Calculations on Cl_{O} in alpha-Ga2O3 (q = +1, w/o free-carrier scattering, directional avg.) with r2SCAN + T-matrix and Boltzmann transport (remark: this method missed its lab check on dopants that give free carriers; the defect's scattering is probably a little low) yield a 300 K lattice thermal conductivity at a defect density of 1E17 cm-3 of 16.3 W/(m K), a lattice thermal conductivity κL (300 K, 1e18 defects/cm³) of 16.3 W/(m K), a κ_lat(300 K) at a defect concentration of 1×10¹⁹ cm⁻³ of 16.2 W/(m K), a phonon thermal conductivity at 300 K and a defect density of 1 × 10²⁰ cm⁻³ of 14.9 W/(m K) and a lattice thermal conductivity at 300 K for a defect concentration of 1 × 10²¹ cm⁻³ of 9.93 W/(m K).
Calculations on Pb_{In} in zinc-blende InAs (1×10²⁰ cm⁻³ of defects in the +1 charge state, neglecting phonon-carrier scattering) with PBEsol (partly with r2SCAN force constants) + T-matrix and Boltzmann transport (remark: the same calculation in r2SCAN missed its lab check on dopants that give free carriers; the host's gap nearly or wholly closes in this functional) yield a lattice thermal conductivity at 300 K with defect scattering from the mass difference only of 15.1 W/(m K).
Calculations on B_{In} in bixbyite In2O3 (C2-symmetric In site, q = +3, 1 unpaired electron(s), off-centre B, no free-carrier scattering, 1×10²⁰ cm⁻³) with PBEsol (partly with r2SCAN force constants) + T-matrix and Boltzmann transport (remark: the same calculation in r2SCAN missed its lab check on dopants that give free carriers; leaves out scattering by the defect's spin or reorientation; rough, as an atom is too loosely held to be harmonic) yield a lattice thermal conductivity at 300 K with defect scattering from the mass difference only of 12.2 W/(m K).
Calculations on C_{i} in sapphire (Al2O3) (1×10²⁰ cm⁻³ of defects in the -2 charge state, neglecting phonon-carrier scattering) with HSE06 (partly with r2SCAN force constants) + T-matrix and Boltzmann transport (remark: the same calculation in r2SCAN missed its lab check on dopants that give free carriers; the defect's scattering is probably a little low) yield an in-plane (⊥ c) lattice thermal conductivity at 300 K of 25.9 W/(m K) and a c-axis lattice thermal conductivity κL at 300 K of 26.9 W/(m K).
With HSE06 (partly with r2SCAN force constants) + T-matrix and Boltzmann transport, we obtain for interstitial N in zinc-blende GeSi (F-43m) (ordered model, charge +1, no free-carrier scattering, 1e20 defects/cm³) (remark: the same calculation in r2SCAN missed its lab check on dopants that give free carriers; rough, as its electronic state depends on the k-points; the real, disordered material conducts heat much less well) a phonon thermal conductivity at 300 K with mean free paths limited to 20 nm by boundary scattering of 7.92 W/(m K), a phonon thermal conductivity at 300 K with mean free paths limited to 100 nm by boundary scattering of 15.8 W/(m K) and a phonon thermal conductivity at 300 K with mean free paths limited to 1000 nm by boundary scattering of 25.1 W/(m K).
Calculations on Zn_{C} in C (Fd-3m, No. 227) (uncharged, 2 unpaired e⁻) with HSE06 (partly with r2SCAN force constants) + T-matrix and Boltzmann transport (remark: the same calculation in r2SCAN missed its lab check; leaves out scattering by the defect's spin or reorientation; rough, as it's largely extrapolated to long waves; rough, as its spin state depends on the k-points) yield a lattice thermal conductivity at 300 K for a defect concentration of 1 × 10²¹ cm⁻³ of 78.7 W/(m K).
With r2SCAN + T-matrix and Boltzmann transport, we obtain for Sr_{Ge} in diamond-cubic Ge (defect charge -2, off-center Sr resembling an interstitial next to a vacancy, scattering by free carriers excluded, 1e20 defects per cm³) (remark: this method missed its lab check on dopants that give free carriers; rough, as an atom is too loosely held to be harmonic) a lattice thermal conductivity at 300 K with defect scattering from the mass difference only of 59.4 W/(m K) and a lattice thermal conductivity at 300 K with defect scattering from force-constant changes only of 21.0 W/(m K).
With HSE06 (partly with r2SCAN force constants) + T-matrix and Boltzmann transport, we obtain for Ta_{i} in 4H-SiC (4H phase, 1 × 10^20 cm^-3 of defects with charge +3, ignoring scattering by free carriers, mean over crystal directions) (remark: the same calculation in r2SCAN missed its lab check on dopants that give free carriers; the defect's scattering is probably a little low; from a small supercell, whose images affect the defect strongly) a phonon thermal conductivity at 300 K with mean free paths limited to 20 nm by boundary scattering of 20.4 W/(m K), a phonon thermal conductivity at 300 K with mean free paths limited to 100 nm by boundary scattering of 35.4 W/(m K) and a phonon thermal conductivity at 300 K with mean free paths limited to 1000 nm by boundary scattering of 50.2 W/(m K).
Calculations on S_{Sb} in cubic AlSb (q = +1, no scattering by free electrons or holes) with PBEsol (partly with r2SCAN force constants) + T-matrix and Boltzmann transport (remark: the same calculation in r2SCAN missed its lab check on dopants that give free carriers; the defect's scattering is probably a little low) yield a 300 K lattice thermal conductivity at a defect density of 1E17 cm-3 of 40.7 W/(m K), a lattice thermal conductivity κL (300 K, 1e18 defects/cm³) of 40.3 W/(m K), a κ_lat(300 K) at a defect concentration of 1×10¹⁹ cm⁻³ of 37.2 W/(m K), a phonon thermal conductivity at 300 K and a defect density of 1 × 10²⁰ cm⁻³ of 25.8 W/(m K) and a lattice thermal conductivity at 300 K for a defect concentration of 1 × 10²¹ cm⁻³ of 11.1 W/(m K).